Simulation summary

With r²SCAN on r²SCAN+rVV10 geometries, we obtain for a surface O atom (bonded to 3 Hf, and to Zr of the adsorbate; 1.4 Å below the adsorbate-free surface's top heavy atom) beside intact adsorbed ZrCl4 on hydroxyl-covered monoclinic HfO2(-111) with OH densities of 2.3 nm⁻² (terminal) and 2.3 nm⁻² (bridging) (θ = 0.76 nm⁻²) (remark: at best metastable, as a reacted form is lower; a bond of the surface opens) a Bader atomic charge q(O) in the electronic ground state of -1.37 e and an O Bader charge (core-hole state, incl. hole charge) of -0.84 e.

Calculations on a Ga substitutional on Al next to a F substitutional on O in corundum (aluminum(III) oxide) (charge +1, atom: O with 3 Al at 1.88 to 1.98 Å and 1 Ga at 1.89 Å, 1.9 Å from the defect) with r2SCAN yield a ground-state q_Bader(O) of -1.56 e and a Δq_Bader(O) relative to the pristine bulk of 0.12 e.

Calculations on a surface O atom (bonded to Si, and to Si of the adsorbate; 0.3 Å below the adsorbate-free surface's top heavy atom) beside the adsorbed product of the step O-H* + Si(nPr)Cl3 → O-Si(nPr)Cl2* + HCl on α-cristobalite SiO2 (101) with silanol number α_OH = 4.9 nm⁻² (single silanols) (θ = 0.61 nm⁻²) with r²SCAN on r²SCAN+rVV10 geometries (remark: the product may have lower forms) yield a Bader atomic charge q(O) in the electronic ground state of -1.63 e and an O Bader charge (core-hole state, incl. hole charge) of -0.92 e.